Simulation summary

| Compound | Symmetry | Theory | Computed E_g [eV] |
|---|---|---|---|
| BaSn2P2 | P42mc | HSE06 hybrid DFT | 1.43 |
| In2Ga9Sn | P4/mmm | r2SCAN meta-GGA | 0.00 |